First-principles data

Within DFT-LDA, Ge4Si7C in P3m1, no. 156 (-1.5% equibiaxial strain in (0001)) is found to have a volume per atom of 18.4 Å³/atom.
CaAu2GeS2Se2 in C2, no. 5 (+1.2% equibiaxial strain in (100)) was studied in r²SCAN+D3(BJ), where its volume per atom equals 24.7 Å³/atom.
Within r²SCAN+rVV10, Mn2GeBr6 in P-31m, no. 162 is found to have a net magnetic moment μ of 1.11 μB per atom.
Within r²SCAN, ScLaRu2O6 in C2/m, no. 12 is found to have a formation energy of -2.06 eV atom⁻¹.
BNT (NaBiTi2O6) in C2/m, no. 12 was studied in r²SCAN, where its volume per atom equals 15.3 Å³/atom.
CoAg7 in Fm-3m, no. 225 was studied in PET-OMat-S (machine-learned potential) (remark: not the ground state), where its volume per atom equals 17.1 Å³/atom.
Cu4In2Sn in R-3m, no. 166 (under 12 GPa) was studied in r²SCAN, where its density of electronic states g(E) within roughly 0.2 eV on either side of the Fermi level equals 0.313 states/eV per atom.
C12H4N2Te2 in P-1, no. 2 was studied in rVV10, where its shear modulus (VRH average) equals 3.92 GPa, its E_VRH equals 10.69 GPa and its Poisson's ratio (Voigt–Reuss–Hill average) equals 0.362.